Simulation summary

RuPd2Au6 [No. 71] was studied in GAM (remark: doubtful), where its magnetization M equals 0.3 μB per atom.
Within r²SCAN, ScTi2VO6 [No. 146] (ordered R3 structure with 100% unlike-atom pairs) is found to have a magnetization M of 0.4 μB per atom.
Within HSE06, Mn2CrGeS6 [No. 146] is found to have a magnetization M of 1.0 μB per atom.
Co3In2B2 [Cmmm] was studied in HSE06, where its magnetization M equals 0.5 μB per atom.
MnB4 [No. 71] was studied in r²SCAN, where its magnetization M equals 0.1 μB per atom.
Within r²SCAN, Ca2V3O8 [No. 12] (+1.5% biaxial strain parallel to (001), zero out-of-plane strain) is found to have a magnetization M of 0.2 μB per atom.
Within LDA, Hf8NiCo3 [P4/mmm] is found to have a magnetization M of 0.0 μB per atom.
Within r²SCAN, Nd2NiO4 [No. 139] is found to have a magnetization M of 0.9 μB per atom.
Within vdW-DF-C09, SrCaZrVO6 [No. 216] is found to have a magnetization M of 0.1 μB per atom.
Within PBEsol, Co3CuIn2 [No. 156] (external pressure of 4.5 GPa) is found to have a magnetization M of 0.7 μB per atom.
TaFeCo4 [No. 216] (using the HfFeCo4 cell parameters) was studied in HSE06, where its magnetization M equals 1.6 μB per atom.
Within HSE06, V3SnO8 [P2] (+2.25% biaxial strain in the (100) plane, other dimensions held) is found to have a magnetization M of 0.2 μB per atom.